Calculated properties

titanium tungsten oxide (Ti4W6O25) (space group Cmcm) by r2SCAN+U -> G 34 GPa, E-modulus 90 GPa
W-Ni-Pt compound WNiPt (space group C2/c), (001) surface plane, non-spin-polarized by r²SCAN -> surface energy σ 2.32 J m⁻²
Pa-Pt compound Pa3Pt (space group Pnma) by r²SCAN -> ρ_calc 15.88 g/cm3, decomposition energy ΔEd (compound minus competing phases) 79 meV per atom, cohesive energy (E_coh) 6.61 eV per atom, N(EF) 1.57 per eV per atom
magnesium tantalum niobium nitride (Mg4TaNbN6) (space group C2) by DD-r2SCANH with spin-orbit coupling -> Eg^dir − Eg (DD-r2SCANH) 0.42 eV
lanthanum iridium oxide (La3IrO7) (space group Cmcm) by r²SCAN -> magnetic moment 0.00 μB/atom
Li-Mg-Cu-Al compound LiMgCuAl (space group F-43m) by GGA-PBEsol -> ΔHf -0.19 eV per atom
TiPt2Cd (space group P4/mmm), (001) surface by r²SCAN (remark: on (001), next to Pt) -> r2SCAN H2(g) dissociative chemisorption barrier 0.35 eV, r²SCAN co-adsorption energy of adjacent H2 fragments 0.17 eV, DFT-r2SCAN transition-state energy for bond cleavage in H2 0.35 eV
B3 ZnO by r2SCAN's bands and phonons, by Fröhlich's formula -> larger of the electron and hole Fröhlich coupling constants, using r2SCAN phonons 1.7